Relaxed structures from a DFT study of Ru(CO)4 adsorbed on Ru(0001) precovered with 5.9 O per nm²

They can include metastable forms and reference structures, such as a clean host or a free molecule. Learned potentials proposed many of the starting structures, and made any amorphous part.

A slab (C4O10Ru65), relaxed in rev-vdW-DF2 with the first 32 atoms held:
79
Lattice="10.8425 0 0 -5.4212 9.3898 0 0 0 25" pbc="T T F"
Ru 0 1.565 6
Ru 2.711 1.565 6
Ru 5.421 1.565 6
Ru 8.132 1.565 6
Ru -1.355 3.912 6
Ru 1.355 3.912 6
Ru 4.066 3.912 6
Ru 6.777 3.912 6
Ru -2.711 6.26 6
Ru 0 6.26 6
Ru 2.711 6.26 6
Ru 5.421 6.26 6
Ru -4.066 8.607 6
Ru -1.355 8.607 6
Ru 1.355 8.607 6
Ru 4.066 8.607 6
Ru 1.355 0.783 8.138
Ru 4.066 0.783 8.138
Ru 6.777 0.783 8.138
Ru 9.487 0.783 8.138
Ru 0 3.13 8.138
Ru 2.711 3.13 8.138
Ru 5.421 3.13 8.138
Ru 8.132 3.13 8.138
Ru -1.355 5.477 8.138
Ru 1.355 5.477 8.138
Ru 4.066 5.477 8.138
Ru 6.777 5.477 8.138
Ru -2.711 7.825 8.138
Ru 0 7.825 8.138
Ru 2.711 7.825 8.138
Ru 5.421 7.825 8.138
Ru 2.712 1.551 10.249
Ru 1.349 3.913 10.245
Ru -2.712 6.259 10.235
Ru 0.024 1.562 10.264
Ru 5.423 1.556 10.252
Ru 8.108 1.559 10.253
Ru -1.361 3.923 10.261
Ru 4.061 3.905 10.317
Ru 6.773 3.924 10.3
Ru 0.013 6.247 10.294
Ru 5.428 6.24 10.288
Ru 2.711 6.274 10.263
Ru -4.058 8.609 10.289
Ru -1.371 8.615 10.304
Ru 1.381 8.605 10.25
Ru 4.042 8.586 10.264
Ru 9.5 0.842 12.315
Ru 8.154 3.101 12.328
Ru -0.038 3.165 12.33
Ru 4.028 0.757 12.419
Ru 6.783 0.762 12.388
Ru 2.677 3.111 12.434
Ru 5.429 3.223 12.391
Ru 4.139 5.425 12.394
Ru 6.701 5.427 12.391
Ru -1.307 5.473 12.355
Ru 1.322 5.455 12.421
Ru -0.011 7.816 12.365
Ru 5.421 7.839 12.394
Ru -2.687 7.851 12.375
Ru 1.3 0.694 12.452
Ru 2.71 7.863 12.471
O -2.688 6.236 13.537
O 2.651 1.493 13.649
O 5.447 1.673 13.586
O 2.799 6.195 13.607
O 1.244 3.886 13.662
O 1.25 8.579 13.675
C 9.111 1.552 14.22
O 8.522 2.527 14.617
C 5.538 7.363 14.559
Ru 4.729 9.228 14.606
O 5.864 6.444 15.206
C 0.53 0.547 15.868
C 3.504 8.676 15.954
O 1.283 0.992 16.614
O 2.748 8.33 16.744

A slab (C4O10Ru65), relaxed in rev-vdW-DF2 with the first 32 atoms held:
79
Lattice="10.8425 0 0 -5.4212 9.3898 0 0 0 25" pbc="T T F"
Ru 0 1.565 6
Ru 2.711 1.565 6
Ru 5.421 1.565 6
Ru 8.132 1.565 6
Ru -1.355 3.912 6
Ru 1.355 3.912 6
Ru 4.066 3.912 6
Ru 6.777 3.912 6
Ru -2.711 6.26 6
Ru 0 6.26 6
Ru 2.711 6.26 6
Ru 5.421 6.26 6
Ru -4.066 8.607 6
Ru -1.355 8.607 6
Ru 1.355 8.607 6
Ru 4.066 8.607 6
Ru 1.355 0.783 8.138
Ru 4.066 0.783 8.138
Ru 6.777 0.783 8.138
Ru 9.487 0.783 8.138
Ru 0 3.13 8.138
Ru 2.711 3.13 8.138
Ru 5.421 3.13 8.138
Ru 8.132 3.13 8.138
Ru -1.355 5.477 8.138
Ru 1.355 5.477 8.138
Ru 4.066 5.477 8.138
Ru 6.777 5.477 8.138
Ru -2.711 7.825 8.138
Ru 0 7.825 8.138
Ru 2.711 7.825 8.138
Ru 5.421 7.825 8.138
Ru 8.121 1.56 10.236
Ru 1.351 3.922 10.245
Ru -2.725 6.268 10.244
Ru 2.722 1.544 10.266
Ru 0.021 1.563 10.265
Ru 5.409 1.554 10.266
Ru -1.356 3.915 10.253
Ru 4.062 3.908 10.316
Ru 6.77 3.923 10.296
Ru 0.022 6.246 10.296
Ru 5.424 6.242 10.29
Ru 2.701 6.273 10.258
Ru -4.044 8.61 10.308
Ru -1.374 8.621 10.277
Ru 1.389 8.596 10.286
Ru 4.046 8.59 10.252
Ru 6.823 0.76 12.343
Ru 9.486 0.831 12.303
Ru 8.164 3.113 12.319
Ru -0.02 3.17 12.327
Ru -1.325 5.437 12.343
Ru 2.697 3.098 12.425
Ru 5.438 3.223 12.396
Ru 4.136 5.432 12.396
Ru 6.698 5.422 12.383
Ru 1.314 5.514 12.43
Ru -2.712 7.812 12.423
Ru 0.039 7.8 12.368
Ru 5.452 7.84 12.418
Ru 2.696 7.899 12.436
Ru 1.285 0.728 12.466
Ru 4.051 0.779 12.483
O 5.562 1.652 13.587
O 1.275 3.919 13.636
O -2.714 6.133 13.562
O 2.792 6.273 13.594
O -1.261 8.506 13.648
O 2.622 1.538 13.676
C 9.096 1.557 14.225
C 5.531 7.363 14.543
O 8.514 2.545 14.599
Ru 4.695 9.244 14.602
O 5.848 6.469 15.227
C 0.535 0.541 15.842
C 3.507 8.68 15.977
O 1.305 0.973 16.577
O 2.777 8.332 16.793

A slab (C4O10Ru65), relaxed in rev-vdW-DF2 with the first 32 atoms held:
79
Lattice="10.8425 0 0 -5.4212 9.3898 0 0 0 25" pbc="T T F"
Ru 0 1.565 6
Ru 2.711 1.565 6
Ru 5.421 1.565 6
Ru 8.132 1.565 6
Ru -1.355 3.912 6
Ru 1.355 3.912 6
Ru 4.066 3.912 6
Ru 6.777 3.912 6
Ru -2.711 6.26 6
Ru 0 6.26 6
Ru 2.711 6.26 6
Ru 5.421 6.26 6
Ru -4.066 8.607 6
Ru -1.355 8.607 6
Ru 1.355 8.607 6
Ru 4.066 8.607 6
Ru 1.355 0.783 8.138
Ru 4.066 0.783 8.138
Ru 6.777 0.783 8.138
Ru 9.487 0.783 8.138
Ru 0 3.13 8.138
Ru 2.711 3.13 8.138
Ru 5.421 3.13 8.138
Ru 8.132 3.13 8.138
Ru -1.355 5.477 8.138
Ru 1.355 5.477 8.138
Ru 4.066 5.477 8.138
Ru 6.777 5.477 8.138
Ru -2.711 7.825 8.138
Ru 0 7.825 8.138
Ru 2.711 7.825 8.138
Ru 5.421 7.825 8.138
Ru 5.43 1.563 10.238
Ru 1.346 3.908 10.244
Ru -2.709 6.268 10.249
Ru -0.001 6.258 10.242
Ru -4.068 8.608 10.249
Ru 0.009 1.562 10.265
Ru 2.717 1.569 10.303
Ru 8.116 1.55 10.264
Ru -1.344 3.924 10.283
Ru 4.078 3.913 10.251
Ru 6.756 3.902 10.291
Ru 2.709 6.228 10.266
Ru 5.426 6.272 10.291
Ru -1.359 8.605 10.299
Ru 1.36 8.62 10.284
Ru 4.066 8.602 10.253
Ru 8.153 3.156 12.321
Ru 2.738 7.808 12.305
Ru 1.367 0.814 12.367
Ru 4.074 0.756 12.37
Ru 9.484 0.82 12.373
Ru -0.013 3.097 12.353
Ru 2.669 3.12 12.428
Ru 5.426 3.174 12.425
Ru 6.754 5.447 12.361
Ru -1.378 5.48 12.407
Ru 1.334 5.495 12.407
Ru 4.091 5.538 12.367
Ru 0.003 7.844 12.374
Ru 5.315 7.822 12.428
Ru -2.708 7.871 12.44
Ru 6.798 0.728 12.488
O 5.369 1.547 13.635
O 1.266 3.862 13.643
O 4.061 4.02 13.627
O -2.796 6.206 13.626
O -0.006 6.348 13.639
O -4.141 8.666 13.606
C 8.324 1.588 13.968
O 8.213 2.739 14.433
Ru 2.929 9.038 14.652
C 2.741 7.142 15.091
O 2.614 6.117 15.599
C 4.443 9.28 15.784
C 7.062 0.141 15.972
O 10.789 0.073 16.439
O 6.267 0.454 16.737

A slab (C4O10Ru65), relaxed in rev-vdW-DF2 with the first 32 atoms held:
79
Lattice="10.8425 0 0 -5.4212 9.3898 0 0 0 25" pbc="T T F"
Ru 0 1.565 6
Ru 2.711 1.565 6
Ru 5.421 1.565 6
Ru 8.132 1.565 6
Ru -1.355 3.912 6
Ru 1.355 3.912 6
Ru 4.066 3.912 6
Ru 6.777 3.912 6
Ru -2.711 6.26 6
Ru 0 6.26 6
Ru 2.711 6.26 6
Ru 5.421 6.26 6
Ru -4.066 8.607 6
Ru -1.355 8.607 6
Ru 1.355 8.607 6
Ru 4.066 8.607 6
Ru 1.355 0.783 8.138
Ru 4.066 0.783 8.138
Ru 6.777 0.783 8.138
Ru 9.487 0.783 8.138
Ru 0 3.13 8.138
Ru 2.711 3.13 8.138
Ru 5.421 3.13 8.138
Ru 8.132 3.13 8.138
Ru -1.355 5.477 8.138
Ru 1.355 5.477 8.138
Ru 4.066 5.477 8.138
Ru 6.777 5.477 8.138
Ru -2.711 7.825 8.138
Ru 0 7.825 8.138
Ru 2.711 7.825 8.138
Ru 5.421 7.825 8.138
Ru 2.712 1.552 10.248
Ru 1.349 3.913 10.244
Ru -2.712 6.259 10.235
Ru 0.025 1.562 10.264
Ru 5.424 1.556 10.252
Ru 8.109 1.559 10.253
Ru -1.36 3.923 10.261
Ru 4.061 3.906 10.317
Ru 6.774 3.924 10.3
Ru 0.013 6.247 10.294
Ru 5.428 6.241 10.288
Ru 2.711 6.274 10.263
Ru -4.057 8.609 10.289
Ru -1.37 8.615 10.304
Ru 1.381 8.606 10.25
Ru 4.043 8.586 10.264
Ru 9.5 0.841 12.315
Ru 8.155 3.102 12.328
Ru -0.037 3.166 12.329
Ru 4.029 0.758 12.419
Ru 6.785 0.762 12.389
Ru 2.678 3.111 12.434
Ru 5.429 3.223 12.391
Ru 4.139 5.425 12.394
Ru 6.701 5.428 12.391
Ru -1.306 5.473 12.355
Ru 1.322 5.454 12.421
Ru -0.01 7.817 12.366
Ru 5.421 7.841 12.395
Ru -2.686 7.852 12.375
Ru 1.302 0.695 12.452
Ru 2.71 7.862 12.468
O -2.688 6.237 13.537
O 2.653 1.495 13.648
O 5.448 1.673 13.585
O 2.8 6.196 13.606
O 1.245 3.886 13.663
O 1.253 8.579 13.675
C 9.126 1.561 14.22
O 8.53 2.531 14.617
C 5.544 7.371 14.56
Ru 4.757 9.246 14.608
O 5.86 6.448 15.207
C 0.578 0.568 15.849
C 3.55 8.713 15.979
O 1.343 1.014 16.581
O 2.805 8.382 16.787

A slab (C4O10Ru65), relaxed in rev-vdW-DF2 with the first 32 atoms held:
79
Lattice="10.8425 0 0 -5.4212 9.3898 0 0 0 25" pbc="T T F"
Ru 0 1.565 6
Ru 2.711 1.565 6
Ru 5.421 1.565 6
Ru 8.132 1.565 6
Ru -1.355 3.912 6
Ru 1.355 3.912 6
Ru 4.066 3.912 6
Ru 6.777 3.912 6
Ru -2.711 6.26 6
Ru 0 6.26 6
Ru 2.711 6.26 6
Ru 5.421 6.26 6
Ru -4.066 8.607 6
Ru -1.355 8.607 6
Ru 1.355 8.607 6
Ru 4.066 8.607 6
Ru 1.355 0.783 8.138
Ru 4.066 0.783 8.138
Ru 6.777 0.783 8.138
Ru 9.487 0.783 8.138
Ru 0 3.13 8.138
Ru 2.711 3.13 8.138
Ru 5.421 3.13 8.138
Ru 8.132 3.13 8.138
Ru -1.355 5.477 8.138
Ru 1.355 5.477 8.138
Ru 4.066 5.477 8.138
Ru 6.777 5.477 8.138
Ru -2.711 7.825 8.138
Ru 0 7.825 8.138
Ru 2.711 7.825 8.138
Ru 5.421 7.825 8.138
Ru 0.007 1.546 10.243
Ru -2.712 6.241 10.245
Ru 1.363 8.609 10.248
Ru 2.714 1.554 10.257
Ru 5.437 1.551 10.298
Ru 8.131 1.553 10.264
Ru -1.375 3.934 10.3
Ru 1.372 3.911 10.266
Ru 4.069 3.905 10.251
Ru 6.784 3.941 10.275
Ru 5.439 6.249 10.272
Ru -0.001 6.25 10.261
Ru 2.713 6.27 10.287
Ru -4.049 8.624 10.282
Ru -1.335 8.607 10.293
Ru 4.05 8.622 10.305
Ru 0.001 3.175 12.346
Ru 5.455 3.159 12.305
Ru -2.702 7.835 12.349
Ru 4.138 0.735 12.375
Ru 1.363 0.755 12.397
Ru 6.735 0.785 12.439
Ru 9.535 0.8 12.415
Ru 2.735 3.18 12.354
Ru 8.105 3.173 12.371
Ru -1.388 5.421 12.44
Ru 1.385 5.404 12.353
Ru 3.995 5.422 12.369
Ru 6.752 5.449 12.449
Ru 0.03 7.862 12.431
Ru 5.426 7.872 12.386
Ru 2.824 7.787 12.473
O 2.822 1.571 13.543
O 0.038 1.671 13.623
O 8.114 1.652 13.608
O 0.066 6.185 13.595
O -2.741 6.315 13.645
O 1.446 8.573 13.656
C 3.585 4.922 14.475
Ru 4.695 6.604 14.596
C 5.926 8.206 14.55
O 3.009 4.105 15.096
O -4.274 8.925 15.21
C 5.808 5.791 15.913
C 3.537 7.416 15.869
O 2.828 7.911 16.624
O 6.49 5.294 16.692
